Computed values

## Heusler Co2FeSn [Fm-3m]
OFR2 results
volume: 13 Å³ per atom

## CaPt2AuB [Pmm2]
r2SCAN results
volume: 16 Å³ per atom

## Ir2Si3Te3 [R-3]
r2SCAN results
volume: 22 Å³ per atom

## MoTc6Ni [P-6m2]
r2SCAN results
volume: 14 Å³ per atom